Simulation summary

* O2-LiCoO2 (P63mc), -2.25% (0001) biaxial strain: MACE-MPA-0 (machine-learned potential) energy relative to the unstrained cell 11.42 meV/atom, mean in-plane stress, positive in tension -9.798 GPa
* InGa3P3Sb (Pmm2), +2.4% uniaxial strain along [100], other dimensions held: GFN1-xTB (tight binding) energy relative to the unstrained cell 4.711 meV/atom, uniaxial stress, positive in tension 2.528 GPa
* Co2 Ge1 Si1 (P21), -2.4% (100) biaxial strain: PET-OMAD-S (machine-learned potential) energy relative to the unstrained cell 14.53 meV/atom, mean in-plane stress, positive in tension -8.951 GPa
* cubic perovskite SrHfO3, +0.8% strain applied along the [110] axis: DFT-PBE energy relative to the unstrained cell 0.600 meV/atom, uniaxial stress, positive in tension 1.828 GPa
* GaAl2B3N6 (Cm), +1.5% uniaxial strain along [010], other dimensions held: PBE+D3(BJ) energy relative to the unstrained cell 3.712 meV/atom, uniaxial stress, positive in tension 9.043 GPa
* lead niobium titanium oxide Pb2NbTiO6 (P4/mmm), +3.6% biaxial strain in (110), no Poisson relaxation: DFT (LDA) (remark: doubtful) energy relative to the unstrained cell 39.52 meV/atom
* tetragonal BaTiO3, +1.5% (100) biaxial strain: rigid-ion Morse (force field) (remark: doubtful) energy relative to the unstrained cell 3.570 meV/atom, mean in-plane stress, positive in tension 2.911 GPa
* LiBeAs (P4/nmm), +0.75% biaxial strain in the (110) plane: SevenNet-0 (machine-learned potential) energy relative to the unstrained cell 0.154 meV/atom, mean in-plane stress, positive in tension 0.190 GPa
* strontium calcium aluminum silicide SrCaAl4Si4 (P2/m), -1% (001) biaxial strain: DFT-PBE energy relative to the unstrained cell 2.078 meV/atom, mean in-plane stress, positive in tension -1.563 GPa
* Cd1 Se1 Si1 Te2 (R3m), -3.6% biaxial strain in (0001), no Poisson relaxation: DFT (LDA) energy relative to the unstrained cell 27.27 meV/atom, mean in-plane stress, positive in tension -5.313 GPa
* Zr4Co2In5 (P2/m), -1.5% biaxial strain in the (001) plane: PET-OMAD-S (machine-learned potential) energy relative to the unstrained cell 4.615 meV/atom, mean in-plane stress, positive in tension -2.532 GPa
* Ge1 Si2 Sn1 (Pmm2), +2% (001) biaxial strain: PET-MAD-S 1.6 (machine-learned potential) energy relative to the unstrained cell 6.474 meV/atom, mean in-plane stress, positive in tension 2.103 GPa
* Nb-Ta-Mo compound NbTaMo2 (Fm-3m), -1% (001) biaxial strain: SevenNet-0 (machine-learned potential) energy relative to the unstrained cell 2.283 meV/atom, mean in-plane stress, positive in tension -2.124 GPa
* calcium fluoride CaF2 (Pmc21), +3.38% [100]/[010] shear strain: PET-OMAD-S (machine-learned potential) energy relative to the unstrained cell 0.869 meV/atom, shear stress 0.509 GPa
* CsCl-type CsI (Pm-3m), -3.6% biaxial strain in (110), no Poisson relaxation: PET-OMAD-S (machine-learned potential) energy relative to the unstrained cell 12.28 meV/atom, mean in-plane stress, positive in tension -1.331 GPa
* rubidium carbide RbC8 (P6/mmm), +1% (0001) biaxial strain: DFT-PBE (remark: doubtful) energy relative to the unstrained cell 5.241 meV/atom
* tungsten sulfide WS2 (P63/mmc), -2% (0001) biaxial strain: GFN1-xTB (tight binding) energy relative to the unstrained cell 10.64 meV/atom, mean in-plane stress, positive in tension -5.170 GPa
* strontium zirconium titanium oxide Sr3ZrTi2O9 (P-3m1), +1.5% (11-20) biaxial strain: DFT-PBEsol energy relative to the unstrained cell 5.401 meV/atom, mean in-plane stress, positive in tension 4.727 GPa
* tin germanide SnGe5 (C2/m), +0.5% (001) biaxial strain: GFN1-xTB (tight binding) energy relative to the unstrained cell 0.450 meV/atom, mean in-plane stress, positive in tension 0.544 GPa
* Ge2 Mo1 Si2 Ti1 (C2), +2.4% (100) biaxial strain: PET-OMat-S (machine-learned potential) energy relative to the unstrained cell 16.95 meV/atom, mean in-plane stress, positive in tension 7.385 GPa
* molybdenum chromium antimonide MoCrSb4 (P2), -3% biaxial strain in (010), no Poisson relaxation: PET-OMat-S (machine-learned potential) energy relative to the unstrained cell 28.22 meV/atom, mean in-plane stress, positive in tension -7.077 GPa
* Cd1 Hg1 Se1 Te1 (Pmm2), -1% (001) biaxial strain: DFT-PBE energy relative to the unstrained cell 0.874 meV/atom, mean in-plane stress, positive in tension -0.396 GPa
* AuCuAl4 (Cccm), +2.4% uniaxial strain along [100], other dimensions held: EAM (force field) energy relative to the unstrained cell 3.048 meV/atom, uniaxial stress, positive in tension 2.343 GPa
* cubic In2O3, -1% (001) biaxial strain: DFT-PBEsol energy relative to the unstrained cell 2.177 meV/atom, mean in-plane stress, positive in tension -2.432 GPa